With r²SCAN, we obtain for the 155Gd Mössbauer spectrum of GdCo3B2 (P6/mmm) a δ(Gd) relative to the SmPd$_3$ source of 0.23 mm/s, a Gd Mössbauer quadrupole coupling constant e²qQ of 17.12 mm/s, a gadolinium electric field gradient (V$_{zz}$) of 38.9 ×10²¹ V/m² and an asymmetry parameter of the electric field gradient at Gd of 0.00.